We ran PBEsol on trigonal CsSnO₆I (P312, No. 149) and found that its CBM effective mass is 0.57 m_0.
We ran LDA on tetragonal LiCaN (P4₂/mmc, No. 131) and found that its CBM effective mass is 0.30 m_0.
When monoclinic BeAu₂I₃Br (Cm, No. 8) is calculated with mTASK, the CBM effective mass is 0.30 m_0.
We ran PBEsol on trigonal Na₂LiRhH₆ (P3̄m1, No. 164) and found that its CBM effective mass is 0.56 m_0.
We ran optB88-vdW on Zn2Cd2SSe2Te (Cm) and found that its CBM effective mass is 0.08 m_0.
When Cs2Sr2PBi (P4mm) is calculated with LDA (VWN), the CBM effective mass is 0.17 m_0.
We ran MS-PBEl on monoclinic La₂YCuO₆ (P2/m, No. 10) (remark: doubtful) and found that its CBM effective mass is 1.94 m_0.
When triclinic LiLa₂TaS₄O₂ (P1, No. 1) is calculated with r2SCAN+D3(BJ)-ATM, the CBM effective mass is 0.95 m_0.
When cubic BaSrAuP (F4̄3m, No. 216) is calculated with HSE06, the CBM effective mass is 0.16 m_0.
When AlGaSi2O6 (P31m) is calculated with rMS-RPBEl, the CBM effective mass is 0.40 m_0.
When HgMg3S2Te2 (P3m1) is calculated with PBEsol, the CBM effective mass is 0.12 m_0.
We ran HSE06 on tetragonal K₂GaH₅ (P4/mmm, No. 123) and found that its CBM effective mass is 0.41 m_0.
When InGa4P5 (I-4m2) is calculated with PBEsol, the CBM effective mass is 0.16 m_0.
When Cd2Zn3S4Se (I-4m2) is calculated with HSE06, the CBM effective mass is 0.17 m_0.
We ran PBEsol on cubic Mg₃PCl₃ (Pm3̄m, No. 221) and found that its CBM effective mass is 0.34 m_0.
We ran HISS on monoclinic MgZn₃SeTe₂S (Pm, No. 6) and found that its CBM effective mass is 0.18 m_0.
When orthorhombic Ca₈N₂P₂TeSe (Amm2, No. 38) is calculated with r2SCAN, the CBM effective mass is 0.37 m_0.
When triclinic RbAlBrCl₅ (P1, No. 1) is calculated with r2SCAN (remark: doubtful), the CBM effective mass is 3.20 m_0.
When Cs2La2ZnCdSe6 (Amm2) is calculated with r2SCAN, the CBM effective mass is 0.32 m_0.
We ran PBEsol on tetragonal LuNa₂GaS₄ (I4̄, No. 82) and found that its CBM effective mass is 0.72 m_0.
When orthorhombic CsBeBr₃ (Cmc2₁, No. 36) is calculated with PBEsol+D3(BJ), the CBM effective mass is 0.34 m_0.
When monoclinic SiWO₅ (C2/c, No. 15) is calculated with r2SCAN+D3(BJ), the CBM effective mass is 1.05 m_0.
When tetragonal InGa₄Sb₅ (I4̄m2, No. 119) is calculated with r2SCAN (remark: doubtful: the gap is so narrow that the bands may be inverted), the CBM effective mass is 0.02 m_0.
We ran PBEsol+SOC on TiAuGa (F-43m) and found that its CBM effective mass is 0.65 m_0.